Simulation summary

According to GAM, MgYPd in P-62m (remark: doubtful: it includes the strain energy of another functional's geometry) has an E_f of -0.48 eV/atom.

According to HISS, the (112̄0) surface plane of indium gallium aluminum antimonide InGaAl₃Sb₅ in R3m, no. 160 (film 4.4 angstroms in thickness) has an electron affinity (EA) of 3.53 eV.

According to DFT-HSE06, a (112̄0)-oriented film of titanium gallium nitride Ti₆GaN (around 12 Å in thickness, indices relative to the ordered structure's axes) has a work function φ of 3.70 eV.

According to DFT-PBEsol, Fe3Pt2Pd in P2/m has a shortest nearest-neighbor distance of 2.627 Å.

According to DFT (LDA), a (100) film of MgMnGe (about 8 Å thick, with Zn for the outermost Mg) has a total magnetic moment per atom of 0.87 μB per atom.

At the DFT-PBEsol level, the (112̄0) surface plane of SrCaAu₂Ga₂ intermetallic in P3̄m1, no. 164 (film 4.6 angstroms in thickness) shows a work function φ of 3.31 eV.

At the rMS-RPBEl level, the indium tin selenide In₅SnSe₆ in P1̄, no. 2 (closely spaced dopants) shows a density of states within about 0.4 eV of the Fermi energy of 0.097 states/eV per atom.

At the v2-sregTM level, LaSi in P21/m shows a theoretical bandgap of 0.00 eV. Experimentally, LaSi (Pnma) has a band gap of 0 eV (metallic, no gap).

At the PBEsol+SOC level, Zr₃Ti₂Ag intermetallic in P4/mmm, no. 123 shows a density of states within about 0.4 eV of the Fermi energy of 1.119 states/eV per atom.

At the r2SCAN+rVV10 level, Ba substituting for K in K2AgCuTe2 in P-6m2 (1 in 8) (remark: doubtful) shows an energy of substitution of -0.29 eV.

At the DFT-HSE06 level, Nb substituting for Ta (next to 2 Ir and 6 W) in Ta4W3Ir in Pmmm (1 in 16) shows an energy of substitution of 0.19 eV.

At the DFT-PBEsol level, a substitutional zinc impurity at the gallium site in MgLa₂Ga₂ intermetallic in P4/mbm, no. 127 (sublattice concentration 1/12) shows a density of states within about 0.4 eV of the Fermi energy of 1.073 states/eV per atom.

At the r2SCAN+SOC level, the (100) surface plane of BaBi₅ intermetallic in Immm, no. 71 (film 5.1 angstroms in thickness) (remark: doubtful: it includes the strain energy of another functional's geometry) shows a specific surface energy of 0.18 J m⁻².

At the optB86b-vdW level, Na2NiPbO4 in P2/m (remark: doubtful: it includes the strain energy of another functional's geometry) shows an E_f of -1.31 eV/atom.

At the MACE-MPA-0+D3(BJ) (machine-learned potential) level, a neutral interstitial copper atom in scandium gallium aluminum nitride Sc₃GaAl₄N₈ in Cm, no. 8 (32-atom supercell, referenced to the pure elements) shows a defect formation enthalpy ΔH_f of 3.52 eV.

According to DFT-r2SCAN, a neutral Cu vacancy (site 2 of 5) in SrZrCu10 in Pmmm (24-atom cell, from the pure elements) has a defect formation enthalpy ΔH_f of 1.00 eV.

At the DFT-PBEsol level, the tantalum boride Ta₃B₂ in P4/mbm, no. 127 shows a density of states within about 0.4 eV of the Fermi energy of 0.287 states/eV per atom.

At the SevenNet-0 (machine-learned potential) level, the gallium aluminum selenide GaAlSe₃ in R3c, no. 161 shows an E_f of -0.55 eV/atom.

According to r2SCAN+SOC, the (001) surface plane of yttrium platinum silicide Y₂PtSi in P2₁/m, no. 11 (film 14.6 angstroms in thickness) has a density of states within about 0.2 eV of the Fermi energy of 0.338 states/eV per atom.

According to DFT-HSE06, a substitutional phosphorus impurity at the oxygen site (3-fold site) in monoclinic zinc molybdate (sublattice concentration 1/32) has a theoretical gap between the highest occupied and lowest unoccupied levels of 0.000 eV.

At the optPBE-vdW level, La₂Pt₃ZnSn₄ intermetallic in P4̄m2, no. 115 shows an atomic volume of 23.5 A^3/atom.

At the DFT-HSE06 level, the (100) surface plane of indium titanium oxide In₂TiO₃ in Pnma, no. 62 (film 12.0 angstroms in thickness) shows a VBM depth below vacuum of 4.76 eV.

According to DFT-r2SCAN, ordered BaSe₀.₇₅Te₀.₂₅ in I4/mmm, no. 139 has an E_f of -2.30 eV/atom.

According to DFT-r2SCAN, a (100) film of YNi2Zn4 (about 10 Å thick (on the ordered crystal's own axes), with Hg for the outermost Zn) (remark: doubtful) has a density of states within about 0.2 eV of the Fermi energy of 0.602 states/eV per atom.